Simulation summary

YbAg3P2S8 in C2/c; DFT-r2SCAN; sizes of spin moments (with spin-orbit coupling, Yb) 0.51 μB
PdFeBi2O6 in #14; r2SCAN+U; sizes of spin moments (with spin-orbit coupling, Fe) 3.86 μB; sizes of spin moments (with spin-orbit coupling, Pd) 0.51 μB
Np2NaF8 in #2; DFT-r2SCAN; sizes of spin moments (with spin-orbit coupling, Np) 2.92 μB; net spin moment (with spin-orbit coupling) 6.74 μB per formula unit
MnOs2O8 in P-1; r2SCAN+rVV10; sizes of spin moments (with spin-orbit coupling, Mn) 3.54 μB; sizes of spin moments (with spin-orbit coupling, Os) 0.21 μB
BiRuF6 in R-3; DFT-r2SCAN; sizes of spin moments (with spin-orbit coupling, Ru) 0.63 μB
PaCrRa2O6 in #225; r2SCAN+U; sizes of spin moments (with spin-orbit coupling, Cr) 2.48 μB
Pt5Mn in #65; DFT-r2SCAN; sizes of spin moments (with spin-orbit coupling, Mn) 4.06 μB; sizes of spin moments (with spin-orbit coupling, Pt) 0.18 μB; net spin moment (with spin-orbit coupling) 4.95 μB per formula unit
U3Ba4O10 in #5; r2SCAN+U; sizes of spin moments (with spin-orbit coupling, U) 1.54 μB; net spin moment (with spin-orbit coupling) 5.70 μB per formula unit
CrPaSi2O8 in I-4m2; r2SCAN+U; sizes of spin moments (with spin-orbit coupling, Cr) 2.57 μB
Sn2MnTe4 in #12; r2SCAN+rVV10; sizes of spin moments (with spin-orbit coupling, Mn) 4.20 μB
CrCo2Ir in Amm2; DFT-r2SCAN; sizes of spin moments (with spin-orbit coupling, Ir) 0.47 μB; net spin moment (with spin-orbit coupling) 0.94 μB per formula unit
ZrCu2TlCl8 in #2; r2SCAN+rVV10; sizes of spin moments (with spin-orbit coupling, Cu) 0.33 μB